Simulation summary

When Pm-3m AuZn(110) on F-43m GaSb(110) is calculated with r2SCAN+rVV10 (remark: this method failed a lab check: work of separation), the work of separation W_sep is 1.08 J/m².
We ran r2SCAN+rVV10 with HSE06 band edges on a bilayer with ZrSe3 on top of PbI2 and found that its conduction-band offset (ZrSe3 minus PbI2) is -0.315 eV.
We ran r2SCAN+rVV10 on Ia-3 Lu2O3(100) on R-3c Ga2O3(01-12) and found that its work of separation W_sep is 1.97 J/m², its shortest interfacial contact distance is 1.79 Å and its interface dipole (ID) is -0.933 eV.
We ran r2SCAN+rVV10 with HSE06 band edges on the AgAlSe2(101)/monoclinic Ga2O3(100) interface and found that its valence-band offset (AgAlSe2 minus Ga2O3) is 2.95 eV and its conduction-band offset (AgAlSe2 minus Ga2O3) is 1.10 eV.
We ran r2SCAN+rVV10 on MoB2(10-11) with a Nb2GaC(10-10) overlayer and found that its work of separation W_sep is 3.26 J/m², its shortest interfacial contact distance is 2.10 Å and its V_CPD is -1.01 eV.
When HfIr2Si (space group #62) is calculated with r²SCAN, the net spin moment is 0.00 μB/atom.
When NiTe2(0001) with a Co2B(101) overlayer is calculated with r2SCAN+rVV10, the work of separation W_sep is 1.83 J/m², the shortest interfacial contact distance is 2.42 Å and the V_CPD is -0.0510 eV.
We ran r2SCAN+rVV10 with HSE06 band edges on ZrIr3(100) deposited on SrTiO3(100) (remark: this method failed a lab check: a barrier's change between two metals on one substrate) and found that its Φ_Bn is 0.301 eV and its Φ_Bp is 3.03 eV.
We ran r2SCAN+rVV10 on Im-3m Na(100) on Pm-3m RbCaF3(100), fit 3 and found that its shortest interfacial contact distance is 2.35 Å and its interface dipole (ID) is 2.02 eV.
When Sr2ZnN2(001) with a NiSi(001) overlayer is calculated with r2SCAN+rVV10 (remark: this method failed a lab check: work of separation), the work of separation W_sep is 1.65 J/m².
We ran r²SCAN on SrCu2O2 (space group I41/amd) and found that its modulus of rigidity is 29 GPa and its elastic modulus (E) is 79 GPa.
We ran r2SCAN+rVV10 on Ga2AsP(100) [zincblende (110)] with a NaErS2(10-14) overlayer, coincidence cell 2 and found that its work of separation W_sep is 0.748 J/m², its shortest interfacial contact distance is 2.48 Å and its interface dipole (ID) is -1.54 eV.